DFT-r2SCAN run on InV2O5 (Cmcm), (100) surface, ending in InV2O5 over InV2O5 finished: surface energy σ = 1.08 J/m2
DFT-HSE06 run on monoclinic HfO2 (P21/c), Mg on Hf's site next to Si on Hf's site (remark: the host may rearrange around Mg_Hf–Si_Hf(0)) finished: metastable transition level ε(0/-) measured from the VBM = 1.93 eV, metastable transition level ε(0/-) measured down from the CBM = 3.76 eV
DFT-r2SCAN run on CuCaSrSi3 (001) surface (Fmmm), 2 Ca termination above CuSi finished: electron work function = 2.86 eV
DFT-r2SCAN run on RhNiP (P4/nmm), Se at infinite dilution (remark: it replaces P; with a chemical potential of -1.65 eV for the replaced atom) finished: dissolution energy from the elemental solute = 0.51 eV